Computed values

Ca2Ni7P4 [Pmn21] was studied in r2SCAN, where its plasma frequency equals 1.94 eV, its rms Fermi velocity equals 1.85 ×10⁵ m/s, its resistivity times mean free path equals 26.3 ×10⁻¹⁶ Ω m², its lowest plasma frequency equals 1.27 eV, its highest plasma frequency equals 2.68 eV and its resistivity times mean free path along best axis equals 14.7 ×10⁻¹⁶ Ω m².

Within r²SCAN+rVV10, Bi3Cs3NpSe8 [R-3m] is found to have a largest spin moment within a sphere of 3.07 μB.

Within r2SCAN, Pd4PtV [P2/m] is found to have a sizes of spin moments (with spin-orbit coupling, V) of 1.62 μB.

Within r2SCAN, MoVW [Amm2] is found to have an interband ε2 (0.5 eV) of 79, an interband ε2 (0.75 eV) of 49, an interband ε2 (1 eV) of 39, an interband ε2 (1.25 eV) of 38, an interband ε2 (1.5 eV) of 32 and an interband ε2 (2 eV) of 26.

Within r2SCAN, AgPd6Sc5 [Immm] is found to have a colour CIELAB (L*) of 68, a colour CIELAB (a*) of 7, a colour CIELAB (b*) of 9 and a colour CIELAB (C*) of 11.

Fe2Ga2IrPtTi2 [P-4m2] was studied in r2SCAN, where its mean Bader basin volume (Ti) equals 9.1 Å³, its mean Bader basin volume (Fe) equals 12.8 Å³, its mean Bader basin volume (Ir) equals 20.9 Å³, its mean Bader basin volume (Pt) equals 20.9 Å³ and its mean Bader basin volume (Ga) equals 12.1 Å³.

Within r2SCAN, Bi4Ti3O12 (BIT) [C2/m] is found to have an elastic constant (C46) of -24.3 GPa.

SrYAgS3 [Cmcm] was studied in HSE06, where its calculated least direct gap equals 2.88 eV and its calculated band gap with spin-orbit coupling equals 2.66 eV.